Simulation summary

PBEsol run on zinc-blende ZnS(110), with one H2S for each top Zn, a third of them split into SH and H, band of the torsion of SH2 bonded to Zn (one mode per cell) at the reacting site before the step S-H* + HfCl4 → S-HfCl3* + HCl, 1.2 nm² cell finished: harmonic vibrational frequency = 372 cm^-1
PBEsol on HSE06 geometries run on m-ZrO₂, Tc_Zr center, charge +2, spin 1/2, about C1 symmetry, nucleus: O with 1 Tc at 2.15 Å, 3 Zr at 2.18 to 2.31 Å and 2 O at 2.38 to 2.44 Å, 2.15 Å from the atom with the most spin finished: ¹⁷O isotropic hyperfine coupling constant = 0.92 MHz, ¹⁷O dipolar hyperfine coupling T (A∥ = a_iso + 2T) = 1.96 MHz, e²qQ/h for ¹⁷O = -3.67 MHz, atomic spin population (Voronoi partitioning) = 0.001 electrons
PBEsol ΔSCF on r2SCAN+rVV10 geometries run on bare Cu(111), C atom (bonded to 3 H and C; one of 2 alike) of intact adsorbed 3-hexyne, coverage 0.67 per nm² (remark: not checked against measurements) finished: core-level C 1s binding-energy shift (relative to C bonded to 3 H and C in gaseous hexyne, after adding the adsorbate-free surface's work function) = -1.21 eV
rev-vdW-DF2 run on splitting of an adsorbed C₂H₂ molecule into 2 CH adspecies on Co/Si-terminated CoSi₂(110) (remark: not checked against measurements) finished: surface reaction energy ΔE, each adsorbate in its own cell = 0.26 eV
PBEsol ΔSCF on r2SCAN+rVV10 geometries run on clean AlN(10-10), surface Al atom (bonded to 3 N, and to F of the adsorbate; 0.1 Å above the adsorbate-free surface's top heavy atom; one of 2 alike) beside reacted BF3 (split into BF2 (on Al and N) and F (on Al)), adsorbed at an areal density of 1.08/nm² (remark: its lab check passed, but had no case like this; its calibration, in a metal, may not carry over; other products may be lower) finished: Al 2p3/2 core ionization energy (relative to the vacuum level of the surface with no adsorbate, calibrated using one experimental peak) = 78.35 eV
rev-vdW-DF2 run on splitting of SiCl₃CH₃* into CH₃* + SiCl₃* on the mixed silicon/titanium-terminated Ti₅Si₃(0001) surface (remark: this method missed its lab check; the program warned about an electronic state; only an estimate, as no saddle converged) finished: reaction barrier measured from the adsorbed reactant = 0.22 eV, apparent activation barrier, referenced to the gas-phase reactant = -0.82 eV
r2SCAN+rVV10 run on wurtzite AlN with Ca on 8.33% of the cation sites and Ti on 8.33% of the cation sites, (0001) film at -2% biaxial strain, one quasi-random Al40Ca4Ti4N48 cell, lowest unconstrained path found for polarization reversal in 48 formula units (remark: not checked against measurements) finished: transition-state energy for polarization switching, relative to the initial polar state = 89.2 meV per formula unit
TASK run on defect complex of an oxygen vacancy and an added nitrogen atom near the a-Al₂O₃/a-InGaZnO₄ heterointerface, 6.6 Å into the a-InGaZnO₄ from interface 2 (remark: one site in one model; the defect moves or rebonds away from this site; includes a wider rearrangement of the stack; an unsure charge correction; the same calculation in HSE06 missed its lab check) finished: ε(+5/-1) − E_VBM, a-InGaZnO₄ = 1.06 eV
harmonic transition-state theory on rev-vdW-DF2 run on reaction AlH2(acac)* → AlH2* + acac* on Al/Cu-terminated θ-CuAl2(101), acac: acetylacetonate (remark: this method missed its lab check on barriers; DFT didn't follow the whole path) finished: log10 of the forward rate coefficient in s⁻¹ at 200 °C = 3.4, log10 of the forward rate coefficient in s⁻¹ at 300 °C = 5.3, log10 of the forward rate coefficient in s⁻¹ at 400 °C = 6.6, log10(k_rev/s⁻¹) at 300 °C, per site at unit coverages = 8.3, log10 of the reactive uptake coefficient per gas-surface collision at T = 300 °C = -1.1
r2SCAN run on HfN (Fm-3m), Sc migration by the vacancy mechanism, on Hf's site, paired with a vacancy of Hf (remark: this method missed its lab check) finished: activation energy of diffusion at a fixed vacancy concentration = 4.71 eV
HSE06 run on wurtzite ZnO, (Cu_Zn + S_O) complex, charge 0, spin 1/2, about Cs symmetry, nucleus: O with 4 Zn at 1.97 to 1.98 Å, 5.4 Å from the atom with the most spin finished: smallest-magnitude principal value of the ¹⁷O hyperfine tensor = -2.88 MHz, ¹⁷O HFC principal value Aii (second largest in magnitude) = -2.89 MHz, principal component of A(¹⁷O) with the largest absolute value = -6.37 MHz, core correction A1c to the ¹⁷O Fermi-contact hyperfine coupling = 0.89 MHz
r2SCAN run on non-crystalline In–Ga–Zn oxide with [In]:[Ga]:[Zn] = 2:1:1, H atom (neighbours In at 1.78 Å (which has 3 O), In at 2.12 Å (5 O); nearest O at 2.61 and 2.70 Å) at an O vacancy with one H 2.3 Å away (charge 0; as H on metal; the missing O was bonded to 4 In; the metals nearest to the vacant site are In at 1.9 Å, In at 2.3 Å, In at 2.6 Å, In at 2.8 Å and In at 3.5 Å) (remark: a learned potential made the glass; this form is never the stable one in HSE06) finished: s-orbital spin population in the atom's PAW sphere = 0.011 electrons
HSE06 run on V_O in amorphous In-Si-Zn-O (In:Si:Zn = 3:1:2 at. ratio), O environment 3In + 1Zn, 6-site mean, EF at the conduction band edge, with respect to ½O₂ (remark: a learned potential made the glass; not checked against measurements) finished: formation energy in charge state +2 = 2.75 eV
ωB97M-V/SMD//B3LYP-D4 run on aqueous SiF3-SiH2PH2, before any attack on the bond shown by the dash finished: Si-Si WBO (bond to leaving group) = 0.91, q_IAO(central Si) = 1.68 e, IAO charge q(Si) of the leaving atom = 0.33 e, HOMO level = -9.610 eV, LUMO level (possibly a diffuse orbital) = 0.805 eV
rev-vdW-DF2 run on Al(N(CH3)2)2(Me-amd) adsorbed on Al/Cu-terminated η2-CuAl(001) (axes b < c < a), Me-amd: N,N'-dimethylacetamidinate finished: closest Al(ads)–Cu(surf) contact = 2.32 angstrom, minimum Al-Al bond length between adsorbate and surface = 2.72 angstrom, closest N(ads)–Al(surf) contact = 2.01 angstrom, length of the longest Al-N bond within the adsorbed species = 1.98 angstrom, length of the longest C-N bond within the adsorbed species = 1.48 angstrom, C–C bond distance in the adsorbate = 1.51 angstrom
HSE06 run on MgAl₂O₄ spinel, K_Al center (remark: a charge may not be stable) finished: max. stable charge state q = 2 e
HISS run on cubic Y₂O₃, Co_Y center, on Y bonded to 6 O at 2.28 Å on average, magnetization 5 μB per cell at charge +3 and 6 μB per cell at charge +2 (remark: the same atoms are lower as another defect; may be a broken-symmetry spin state; the spin is unsure; a lower electronic state was found; the host also self-traps holes; such values missed their lab check) finished: vertical excitation energy from the VBM to the defect level, initial charge state +3 = 2.25 eV
DD-r2SCAN run on zinc-blende GaP (F-43m, #216), Gaᵢ center, total magnetic moment 0 μB for q = +3 and 1 μB for q = +2 finished: (+2/+3) defect level above the top of the valence band = 0.27 eV, (+2/+3) defect level below the bottom of the conduction band = 2.09 eV
PBEsol run on H-terminated Si(110) (apart from the reaction site), band of the antisymmetric Si-Cl stretch of Cl bonded to Si (one mode per cell) at the reacting site after the step SiHCl3(g) → SiHCl2* + Cl* (at two bonded surface atoms (bare Ge and bare Ge)), computational cell 1.3 nm² in area (remark: the product may have lower forms) finished: harmonic vibrational frequency = 555 cm^-1
ωB97X-D3(BJ) run on the gas-phase silylation SiH3N(CH3)2 + Si2Cl6 → CH3N(CH3)SiH2SiCl3 + SiHCl3 finished: entropy of activation at 298 K with respect to the free reactants (singlet channel, 1 bar standard state) = -188.5 J/(mol K), ΔZPE‡ (singlet, relative to separated reactants) = 6.5 kJ mol⁻¹
RPBE + harmonic transition-state theory on rescaled r2SCAN geometries and vibrations run on Pd (Fm-3m, #225), interstitial F (Fᵢ) diffusion (remark: not checked against measurements; run without spin, though r2SCAN would give the crystal moments; most of the impurity would be trapped at vacancies, so a measured diffusivity would be lower) finished: log10 of the diffusion coefficient in m²/s at 100 °C = -9.0, log10 of the diffusion coefficient in m²/s at 400 °C = -7.7, log10 of the diffusion coefficient in m²/s at 800 °C = -7.1, diffusion activation energy Q (from the slope of the Arrhenius plot at 400 °C) = 0.22 eV, log10 of the diffusion pre-exponential factor D0 (m²/s) at 400 °C = -6.1
RPBE//r2SCAN+rVV10 run on bare monoclinic ZrO2(-111), reaction Zr(tfac)4* + 4 H* (on O) → Zr vacancy holding 4 H + Zr(tfac)4(g) (tfac = trifluoroacetylacetonate) at a top Zr atom (originally bonded to 6 O), 1.33 nm² cell (remark: not checked against measurements; a state may be metastable; crowded by its periodic images) finished: energy change on desorption of the etch product = -0.89 eV
r2SCAN with semicore states run on amorphous In-Ga-Zn oxide (In:Ga:Zn = 1:4:1), O atom (bonded to 1 In, 2 Ga and 1 Zn at 1.87 to 2.18 Å), defect-free, quenched sample 7 (remark: such values missed their lab check; a learned potential made the glass) finished: NQCC C_Q for ¹⁷O = -2.11 MHz
rev-vdW-DF2 run on (0001)-oriented β-Si₃N₄ with 6.0 NH₂ and 6.0 NH surface species per nm², band of the C-H stretch of CH bonded to two C (5 modes per cell) at the reacting site after the step N-H* + SiPh(OMe)3 → N-SiPh(OMe)2* + MeOH, computational cell 1.5 nm² in area (remark: the product may have lower forms) finished: average bond length for the stretching mode = 1.095 angstrom
RPBE//r2SCAN+rVV10 run on low-cristobalite SiO₂(101) carrying 4.9 single (Q³) SiOH groups per 100 Å², reaction Zn-O-H* + Ti(OMe)4 → Zn-O-Ti(OMe)3* + MeOH (next cycle's ligand exchange; following O-H* + ZnMe2 → O-ZnMe* + CH4 and then O-ZnMe* + H2O → O-Zn(OH)* + CH4; the grafted Zn is bonded to one O and one OH of the surface), simulation box cross-sectional area: 1.63 nm2 (remark: not checked against measurements) finished: E_ads before reaction (negative = bound) = -0.32 eV, reaction energy after byproduct desorption, relative to the separated reactants = -0.06 eV, energy of reaction with all products still adsorbed, relative to the isolated reactants = -0.10 eV, gaseous product desorption energy = 0.04 eV
ωB97M-V/SMD//B3LYP-D4 run on the first transition state in the aqueous cleavage of the Si-Si bond of SiF-Si at a corner of a ten-atom cage cut from silicon and capped with H, as on a (111) face (a cluster model of silicon) by NH2O⁻, 3 further explicit waters, etchant at 1 mol/L, associative path; at this point: Si-O forms finished: Si-Si WBO (bond to leaving group) = 0.96, q_IAO(central Si) = 0.60 e, IAO charge q(Si) of the leaving atom = 0.22 e, Wiberg bond index of the forming Si–O bond = 0.07
PW6B95-D3(BJ)//ωB97X-D3(BJ) run on gas-phase ligand exchange TiCpCl3 + SiH3N(CH3)2 → Ti(N(CH3)2)CpCl2 + SiH3Cl (remark: not checked against measurements) finished: enthalpy of the singlet transition state relative to the separated reactants at 298 K = 45.5 kJ mol⁻¹
transition-state theory with Eckart tunneling on CCSD(T)//ωB97X-D3(BJ) run on metathesis reaction SiH₂(CH₃)₂ + BH₃ → SiH₃CH₃ + BH₂CH₃ in the gas phase (remark: not checked against measurements) finished: log10 k_HPL at 100 °C (k in cm³/molecule/s) = -22.3, log10 k_HPL at 200 °C (k in cm³/molecule/s) = -20.4, log10 k_HPL at 300 °C (k in cm³/molecule/s) = -19.2, log10 k_HPL at 400 °C (k in cm³/molecule/s) = -18.3
HSE06 run on α-Al2O3 (R-3c), Mg on Al's site next to Si on Al's site, charge +1, spin 1/2, about C1 symmetry, nucleus: O with 4 Al at 1.88 to 2.04 Å, 2.47 Å from the atom with the most spin finished: spin-up minus spin-down p occupation in the atom's PAW sphere = 0.149 electrons
r2SCAN-D4 on a saddle from the learned potential OrbMol-v2 run on reaction of PtHF₅ with H₂ to form PtH₂F₄ and HF in the gas phase (remark: not checked against measurements; DFT didn't confirm this saddle; a species has a lower, rearranged form; strong spin-orbit coupling is left out) finished: electronic energy of the transition state for step 1 of 2 with respect to the separated reactants, triplet pathway = 52.3 kJ mol⁻¹
optB88-vdW//rev-vdW-DF2 run on SiHI₂/IrSi(011) (b < a < c setting, Si-terminated) with 8.3 I/nm² preadsorbed, slab area 1.57 × 10⁻¹⁴ cm² per cell (remark: the same calculation in rev-vdW-DF2 missed its lab check on clean surfaces; the layer rearranges into a higher form than its reference, and a lower one may exist; an adsorbed state may be short-lived) finished: energy of formation from HI(g), SiH₄(g) and H₂(g) = -0.60 eV, E_ads − E_ads(clean surface), positive if weaker = 2.78 eV
rev-vdW-DF2 run on CH₂CO(a) → CH₂(a) + CO(a) on the rhodium (100) surface (remark: not checked against measurements) finished: surface reaction energy ΔE, each adsorbate in its own cell = -0.41 eV